First-principles data

Formula, System, Method, Remark, Spacing between cation layers 1 and 2 (counted from the polarization's positive face) [Å], Spacing between cation layers 2 and 3 (counted from the polarization's positive face) [Å], Spacing between cation layers 3 and 4 (counted from the polarization's positive face) [Å], Spacing between cation layers 4 and 5 (counted from the polarization's positive face) [Å], Spacing between cation layers 5 and 6 (counted from the polarization's positive face) [Å]
a free-standing (001) film of 6 cation layers cut from polar orthorhombic (Pca21) ZrO2, "polar axis c, at +3% biaxial strain, bare, faces named by its polarization as cut", r²SCAN+rVV10, "not checked against measurements; the film left that phase as it relaxed, and what it became depends on the search", 2.202, 2.795, 2.247, 2.795, 2.203
"freestanding (111)-oriented Hf₀.₅Zr₀.₅O₂ thin film 6 cation layers thick, cut from the ferroelectric orthorhombic Pca2_1 phase", "polar axis c, Hf and Zr in alternate planes, with 1 × (OH⁻ added on the positive face and H⁺ added on the negative face) per 45 Å² cell", r²SCAN+rVV10, not checked against measurements, 2.962, 2.943, 2.947, 2.953, 2.938